First-principles data

formula; space group; system; method; result
WTi3O8; Immm; neutral point defect Va_O (site 1 of 3), periodic cell with 36 atoms; r2SCAN; "DOS near E_F (about ±0.4 eV) 0.380 states/eV per atom; electron spin polarization in an energy window around E_F 53.17 %; net spin magnetisation per cell 5.973 μ_B; largest single-site spin moment (m_max) 0.777 μ_B"
Hf2Ti4In3; C2/m; neutral point defect Hf_Ti (next to 1 Hf, 6 In and 5 Ti), periodic cell with 27 atoms; HSE06; DOS near E_F (about ±0.4 eV) 0.543 states/eV per atom
B1 tantalum(IV) carbide; -; point defect Sb_Ta, 1 out of 27; AM05; DOS near E_F (about ±0.4 eV) 0.276 states/eV per atom
MgZrSc5Sn; Amm2; -; AM05; DOS near E_F (about ±0.4 eV) 1.386 states/eV per atom
Mo2Si5C7; R3m; -; MS-PBEl; DOS near E_F (about ±0.4 eV) 0.256 states/eV per atom
ScRhCoIn; F-43m; point defect Ga_In, 1 out of 8; r2SCAN; DOS near E_F (about ±0.4 eV) 0.386 states/eV per atom
Zr7C3N4; Cm; point defect B_C (site 2 of 3), 1 out of 9; PBEsol; DOS near E_F (about ±0.4 eV) 0.238 states/eV per atom
TaRh2Zn; I4/mmm; -; LDA; DOS near E_F (about ±0.4 eV) 0.342 states/eV per atom
Pt6CoAl2; Fmmm; -; SOGGA; "DOS near E_F (about ±0.4 eV) 0.761 states/eV per atom; electron spin polarization in an energy window around E_F -37.72 %; largest single-site spin moment (m_max) 1.549 μ_B"
VMo4Si10; I4/mmm; point defect As_Si (site 1 of 5), 10% As substitution; r2SCAN+D3(BJ)-ATM+SOC; DOS near E_F (about ±0.4 eV) 0.146 states/eV per atom
Pd13Au3; Amm2; -; HISS; DOS near E_F (about ±0.4 eV) 1.021 states/eV per atom
LaPt3Cu2; P6/mmm; neutral La-on-Cu antisite, 36-atom cell; PBEsol; DOS near E_F (about ±0.4 eV) 0.477 states/eV per atom
Ba2AgCu; P-1; neutral point defect Va_Ba (7-fold site), periodic cell with 32 atoms; PBEsol; DOS near E_F (about ±0.4 eV) 0.729 states/eV per atom
Ge2Si5C; Amm2; -; MS-B86bl; DOS near E_F (about ±0.4 eV) 0.068 states/eV per atom
CaCdGe; P4/nmm; -; SG4; DOS near E_F (about ±0.4 eV) 0.278 states/eV per atom
HfZr4NbN6; P3m1; point defect S_N (site 5 of 6), 1 out of 18; r2SCAN+D3(BJ); DOS near E_F (about ±0.4 eV) 0.337 states/eV per atom